Calculations on TlZnPdF$_{6}$ in No. 74 with r²SCAN yield a mean atoms-in-molecules (AIM) charge on Tl of 0.93 e, a mean atoms-in-molecules (AIM) charge on Zn of 1.55 e, a mean atoms-in-molecules (AIM) charge on Pd of 1.61 e and a mean atoms-in-molecules (AIM) charge on F of -0.68 e.

Calculations on RbTlCuI$_{3}$ in No. 63 with r2SCAN+rVV10 yield an E_above_hull of 51 meV per atom, an E$_{coh}$ per atom of 2.78 eV per atom, a theoretical density of 5.32 g/cc and a ΔH$_{f}$ (incl. SOC) of -0.795 eV per atom.